DFT results

Within PBEsol, rhombohedral Sb6MoO12 [#148] is found to have an electron effective mass of 0.97 mₑ.
Within rev-vdW-DF2, RbAuH2S2 [Pm] is found to have an electron effective mass of 0.24 mₑ.
cubic Sn3As4 [#215] (pressure: 3 GPa) was studied in WC, where its electron effective mass equals 0.24 mₑ.
rhombohedral CsCrTe2 [#160] (+1% biaxial strain in (0001), no Poisson relaxation) was studied in PBEsol, where its electron effective mass equals 0.33 mₑ.
Within r2SCAN, tetragonal K5AgO2Se [#123] (+1% strain applied along the [001] axis) (remark: doubtful) is found to have an electron effective mass of 0.64 mₑ.
Within BLYP+D3(BJ), Al3Ga3S6TeSe2 [Cm] (+1% biaxial strain in the (001) plane) (remark: doubtful) is found to have an electron effective mass of 0.39 mₑ.
Within PBEsol, tetragonal CaGeAs2 [#122] (remark: doubtful: the gap is so narrow that the bands may be inverted) is found to have an electron effective mass of 0.40 mₑ.
monoclinic Ca2ZrSnS6 [#14] (+0.8% biaxial strain parallel to (001)) was studied in r2SCAN, where its electron effective mass equals 0.50 mₑ.